DFT results

1. Sr3BiO3Cl3 in Pnma: DFT-r2SCAN electrons per atom (filled shells, Cl 3p) 5.8, band centre from the valence band top (filled shells, Cl 3p) -1.94 eV
2. La3Au2Zn2Ge4 (lanthanum gold zinc germanide) in Immm, no. 71: DFT-r2SCAN electrons per atom (filled shells, Zn 3d) 9.9, band centre from the Fermi level (filled shells, Zn 3d) -7.94 eV, electrons per atom (filled shells, Ge 4s) 1.4, band centre from the Fermi level (filled shells, Ge 4s) -9.06 eV, electrons per atom (filled shells, Ge 4p) 3.3, band centre from the Fermi level (filled shells, Ge 4p) -3.09 eV
3. intermetallic TiAuZn6 in P4/mmm, no. 123: DFT-r2SCAN electrons per atom (filled shells, Ti 3d) 3.6, band centre from the Fermi level (filled shells, Ti 3d) -1.56 eV, electrons per atom (filled shells, Au 5d) 9.8, band centre from the Fermi level (filled shells, Au 5d) -5.66 eV, electrons per atom (filled shells, Zn 3d) 10, band centre from the Fermi level (filled shells, Zn 3d) -7.88 eV
4. Pt(NH3)2(NO2)2 in C2/m, no. 12: r2SCAN+rVV10 electrons per atom (filled shells, H 1s) 0.4, band centre from the valence band top (filled shells, H 1s) -6.86 eV
5. C14H40N6O16 in P-1: r2SCAN+rVV10 electrons per atom (filled shells, N 2p) 3.9, band centre from the valence band top (filled shells, N 2p) -7.11 eV
6. YIr6Ge3Si in P-6m2, no. 187: DFT-r2SCAN electrons per atom (filled shells, Y 4d) 2.1, band centre from the Fermi level (filled shells, Y 4d) -3.28 eV, electrons per atom (filled shells, Ir 5d) 8.1, band centre from the Fermi level (filled shells, Ir 5d) -3.37 eV, electrons per atom (filled shells, Ge 4s) 1.3, band centre from the Fermi level (filled shells, Ge 4s) -9.94 eV
7. Rb3NdAc2O6 (rubidium neodymium actinium oxide) in C2/m, no. 12: DFT-r2SCAN electrons per atom (filled shells, Rb 4p) 5.9, band centre from the valence band top (filled shells, Rb 4p) -10.18 eV, electrons per atom (filled shells, Nd 5d) 1.3, band centre from the valence band top (filled shells, Nd 5d) -1.45 eV, electrons per atom (filled shells, Ac 6d) 1.2, band centre from the valence band top (filled shells, Ac 6d) -1.45 eV
8. Y3PdZn3 in Imm2: DFT-r2SCAN electrons per atom (filled shells, Y 4d) 2.3, band centre from the Fermi level (filled shells, Y 4d) -1.74 eV, electrons per atom (filled shells, Pd 4d) 9.4, band centre from the Fermi level (filled shells, Pd 4d) -3.46 eV, electrons per atom (filled shells, Zn 3d) 9.9, band centre from the Fermi level (filled shells, Zn 3d) -7.28 eV
9. FrLiMnSe2 (francium lithium manganese selenide) in I-4m2, no. 119: r2SCAN+rVV10 electrons per atom (filled shells, Mn 3d) 5.4, band centre from the valence band top (filled shells, Mn 3d) -2.44 eV, electrons per atom (filled shells, Se 4p) 5.2, band centre from the valence band top (filled shells, Se 4p) -1.98 eV
10. BiAlO3 in R-3: r2SCAN+rVV10 electrons per atom (filled shells, Bi 6s) 1.6, band centre from the valence band top (filled shells, Bi 6s) -8.31 eV, electrons per atom (filled shells, Bi 6p) 1.6, band centre from the valence band top (filled shells, Bi 6p) -3.11 eV, electrons per atom (filled shells, Al 3p) 0.7, band centre from the valence band top (filled shells, Al 3p) -3.55 eV
11. Cs2RbKI4 in P2/m: r2SCAN+rVV10 electrons per atom (filled shells, Cs 5p) 6.0, band centre from the valence band top (filled shells, Cs 5p) -6.90 eV, electrons per atom (filled shells, Rb 4p) 6.0, band centre from the valence band top (filled shells, Rb 4p) -9.30 eV, electrons per atom (filled shells, K 3p) 6.0, band centre from the valence band top (filled shells, K 3p) -12.29 eV
12. intermetallic TaMnGa in Imma, no. 74: DFT-r2SCAN electrons per atom (filled shells, Ga 4p) 2.6, band centre from the Fermi level (filled shells, Ga 4p) -3.95 eV